Calculated properties

Task: estimate the r2SCAN-D4//ωB97X-D3(BJ) result for the gas-phase dissociative electron attachment e⁻ + ZrH2Cl2 → ZrH2Cl⁻ + Cl (remark: not checked against measurements; a ground state's spin is unsure).
Answer: thermochemical threshold energy at 0 K 4.10 eV

Q: What does r2SCAN+rVV10 give for the etch step *ZnBr + HBr(g) → *ZnBr-Br + H (on 1 O) (HBr splitting its H-Br bond; once the site has reacted with 1 HBr) on bare amorphous InGaZnO4 (at a site with one Zn that starts bonded to O at 1.95, O at 2.03, O at 2.04 and Br at 2.41 Å, 1.16 nm² cell) (remark: one patch of a glass that a learned potential made; charges from the smooth valence density)?
A: The total Bader charge of the atoms that came from the gas (at the transition state) is -0.08 e and the total Bader charge of the atoms that came from the gas (with the products adsorbed) is 0.11 e.